First-principles data

r2SCAN gives a Zn atom (bonded to 5 O; to 4 O without the defect; 3.03 Å from the defect) at interstitial H (charge -1; as H on metal; nearest metals Zn at 1.6 Å, Zn at 1.9 Å, In at 2.9 Å, Zn at 3.0 Å and Zn at 3.0 Å) in a-InZnO (In:Zn = 1:3) (remark: not checked against measurements; a learned potential made the glass; usually not the lowest form at this charge; without the cell's charged background, about 0.2 eV higher per unit of positive charge; with the core hole its sign may differ) a Zn 1s binding energy shift without final-state effects, relative to the Zn average in the defect-free film of -0.32 eV and an initial-state Zn 1s core-level binding energy shift relative to the same atom in the defect-free structure of -0.39 eV.

HSE06 predicts that substitutional N at the O site in amorphous InGaZnO4 quenched at 270 K/ps (at an O site originally bonded to Ga at 1.83 Å, Ga at 1.99 Å, In at 2.21 Å, In at 2.45 Å) (remark: a learned potential made the glass; not checked against measurements, and a related check on crystals missed; one site in one model; may include the glass's own relaxation) has a trap level E_t − E_v (+1/-1) of 1.26 eV.

transition-state theory on HSE06-D3(BJ)//r²SCAN+rVV10 predicts that the reaction Ru(tmm)(CO)3 → Ru(tmm)(CO)2* + CO (Ru(tmm)(CO)3 = tricarbonyl(trimethylenemethane)ruthenium) at a full inhibitor layer of butyltrihydroxysilane (bound by Si(nBu)(OH)3 + H* → SiC4H11O2* + H2O; 2.8 per nm²) on amorphous SiO2 with 4.1 OH per nm² (1.45 nm² cell, gas at 10 Pa) (remark: not checked against measurements; from a constrained structure, not a true saddle; one patch of a glass that a learned potential made; the final products' energy is unknown; the slab has a lower form; with estimated vibrations) has a lg(r_net / s⁻¹) per site, competing pathways excluded, T = 150 °C of -35.1, a lg(r_net / s⁻¹) per site, competing pathways excluded, T = 250 °C of -28.7 and a lg(r_net / s⁻¹) per site, competing pathways excluded, T = 350 °C of -24.4.

CCSD(T)//ωB97X-D3(BJ) predicts that the gas-phase dissociative ionization e⁻ + SiHF2I → SiHF2 + I⁺ + 2 e⁻ (remark: not checked against measurements) has a reaction threshold energy from thermochemistry at 0 K of 13.58 eV.

optB88-vdW//PBE0-D3(BJ) predicts that the gas-phase reaction CoCp(CO)2 → Co(CO)2 + Cp (remark: not checked against measurements) has a ΔH_rxn at 298 K of 359.6 kJ mol⁻¹.

HSE06-D3(BJ)//r²SCAN+rVV10 gives the reaction Cl(g) + H* → HCl(g) (abstraction by a radical) at a surface Si atom that is rebonded to a step on H-covered Si(001)-2×1 with rebonded SB steps (4.73 nm² cell) (remark: r2SCAN+rVV10 missed its lab check on barriers; no saddle was found; the barrier from the intact adsorbed state is unknown; the path is probably at a poor site) an E_a,overall incl. desorption (largest energy increase from any state to a later one) of 0.26 eV.

PBEsol on r²SCAN geometries gives the intrinsic stacking fault on (111) in a random diamond-cubic Si0.167Ge0.833 alloy (without segregation) (remark: the same calculation in r2SCAN missed its lab check) a γ_SF of 60.7 mJ/m².

PBEsol ΔSCF on r²SCAN+rVV10 geometries gives an O atom (in O2; bonded to O, and to Si of the surface) of reacted O2 (split into O (on N) and O (on Si)) on amorphous Si3N4 with 4.3 NH2 and 4.3 NH per nm² (coverage 0.86 per nm²) (remark: not checked against measurements; one small patch, and a learned potential made the glass; the surface is metastable, as it has a lower form; other products may be lower; less sure, as electrons probably drifted into a level that the hole pulls down) an O 1s binding energy shift relative to O bonded to 2 H in gas-phase H2O of -5.37 eV.

r2SCAN gives an O atom (bonded to 3 In; 3.63 Å from the defect) at an O vacancy holding one H (charge +1; as H on metal; the missing O was bonded to 4 In; nearest metals In at 2.1 Å, In at 2.1 Å, In at 2.4 Å, In at 2.5 Å and In at 3.6 Å) in a-InZnO (In:Zn = 1:1) (remark: not checked against measurements; a learned potential made the glass; without the cell's charged background, about 0.2 eV higher per unit of positive charge; with the core hole its sign may differ) an O 1s binding energy shift without final-state effects, relative to the O average in the defect-free film of -0.34 eV and an initial-state O 1s core-level binding energy shift relative to the same atom in the defect-free structure of 0.09 eV.

rev-vdW-DF2 gives the surface reaction CH3C(O)CHCCH2_ads → CH3C(O)CHCCH_ads + H_ads on single-crystal Mo(321) (remark: not checked against measurements) a reaction energy with each species adsorbed separately of -0.86 eV.

HISS predicts that the N_O defect in a-In-Ga-Zn-O with a cation ratio of In:Ga:Zn = 1:2:1 (at an O site originally bonded to Ga at 1.88 Å, Ga at 1.93 Å, Ga at 1.98 Å) (remark: a learned potential made the glass; not checked against measurements, and a related check on crystals missed; a single hole may be bound too weakly; one site in one model; includes a lasting rearrangement of the glass) has a trap depth E_c − E_t (0/-1) of 1.56 eV and a trap level E_t − E_v (0/-1) of 2.02 eV.

r²SCAN+rVV10 predicts that polar orthorhombic (Pca21) Hf0.5Zr0.5O2 with Mg on 3.12% of the cation sites and compensating vacancies on 1.56% of the O sites ((001) film at -3% biaxial strain, one quasi-random Zr16Hf15MgO63 cell) has an average QTAIM atomic charge of Mg of 1.76 e, an average QTAIM atomic charge of Hf of 2.72 e, an average QTAIM atomic charge of Zr of 2.68 e and an average QTAIM atomic charge of O of -1.36 e.